Computed values

ZB GaAs, pair made of a Si dopant on an As site and the Ga vacancy, charge -2, atom: Ga with 1 Si at 2.40 Å and 3 As at 2.45 to 2.50 Å, 2.4 Å from the defect by r2SCAN ΔSCF (remark: such values missed their lab check, which had only other elements; one k-point can split like atoms by about 0.3 eV) -> Ga 2p core-electron binding energy shift (ΔCEBE) relative to the pristine lattice -0.64 eV, initial-state component of the gallium 2p XPS chemical shift, referenced to the defect-free host -0.55 eV, final-state contribution to the Ga 2p core-level shift relative to the perfect crystal -0.09 eV
wurtzite GaN [P63mc], As on N's site next to interstitial F, charge -1, atom: Ga with 1 F at 1.87 Å, 3 N at 2.00 to 2.02 Å and 1 As at 2.24 Å, 1.9 Å from the defect by r2SCAN ΔSCF (remark: such values missed their lab check, which had only other elements) -> Ga 2p core-electron binding energy shift (ΔCEBE) relative to the pristine lattice -0.73 eV, initial-state component of the gallium 2p XPS chemical shift, referenced to the defect-free host -0.63 eV, final-state contribution to the Ga 2p core-level shift relative to the perfect crystal -0.10 eV